Simulation summary

Compound & Symmetry & Case & Theory & Remark & Surface energy γ [J/m²] \\
\hline
Mg6In2N (111) surface & Fm-3m & 5.1 Å slab & DFT-LDA & doubtful: it includes the strain energy of another functional's geometry & 0.67 \\
Na4InBr5 (001) surface & I4/m & 12.2 Å slab & GGA-PBEsol & - & 0.10 \\
ScTi3 & Cmcm & (001) surface, 9.3 Å film & MACE-MPA-0 (machine-learned potential) & - & 1.48 \\
Ti5MoCu2 & I4/mmm & (100) surface, 8.9 Å film & GGA-PBEsol & - & 2.09 \\
AlB2-type zirconium boride (10-11) surface & - & 8.6 Å slab & r2SCAN+SOC & - & 2.93 \\
Cd2ZnTe3 (010) surface & Cc & 20.2 Å slab & bond-order (force field) & - & 0.63 \\
ScSbSe (110) surface & P4/nmm & 10.7 Å slab & GGA-PBEsol & - & 0.50 \\
Mn2Zn5 & C2/c & (110) surface, 8.6 Å film & HSE & not the ground state; doubtful: it includes the strain energy of another functional's geometry & 1.13 \\
Fr2KYBr6 (110) surface & Fm-3m & 12.4 Å slab & r²SCAN & - & 0.16 \\
Sc3SeS2 (001) surface & Immm & 16.7 Å slab & GGA-PBEsol & - & 1.33 \\
lanthanum cobalt manganese oxide (010) surface & P21/c & 5.4 Å slab & HSE & - & 1.12 \\
MgAgCl3 (10-10) surface & P-31m & 11.4 Å slab & N12 & doubtful: it includes the strain energy of another functional's geometry & 0.12 \\
Au4Ag5 (110) surface & I4/mmm & 12.2 Å slab & PET-OMat-S (machine-learned potential) & - & 0.79 \\
K2CdSnS4 (001) surface & I-42m & 16.8 Å slab & HSE & - & 0.77 \\
YAlSi2 & P-3m1 & (10-11) surface, 6.7 Å film & HSE & doubtful: it includes the strain energy of another functional's geometry & 1.47 \\
CsZnAs (010) surface & C2/m & 6.3 Å slab & PET-OMat-S (machine-learned potential) & - & 0.28 \\
PdPtSb2 (10-10) surface & P-3m1 & 3.6 Å slab & HSE & doubtful: it includes the strain energy of another functional's geometry & 0.67 \\
NbPd7 (100) surface & I4/mmm & 5.9 Å slab & GGA-PBEsol & - & 2.14 \\
Ta4GaGeC2 & P-6m2 & (11-20) surface, 6.3 Å film & r2SCAN+SOC & doubtful: it includes the strain energy of another functional's geometry & 2.50 \\
MnCoPt2Ni2 (110) surface & P2/m & 13.7 Å slab & r2SCAN+rVV10 & doubtful: it includes the strain energy of another functional's geometry & 2.41 \\
RhCoCuAl3 (010) surface & Amm2 & 8.3 Å slab & r²SCAN & - & 1.62 \\
Au5Ag4Ge (110) surface & P4/mmm & 8.2 Å slab & r2SCAN+rVV10 & doubtful: it includes the strain energy of another functional's geometry & 1.25 \\
Zr4RhGa (100) surface & I422 & 16.6 Å slab & DFT-LDA & doubtful: it includes the strain energy of another functional's geometry & 2.20 \\
Sr3Cu4Al2 & C2/m & (110) surface, 12.0 Å film & optB88-vdW & doubtful: it includes the strain energy of another functional's geometry & 1.12 \\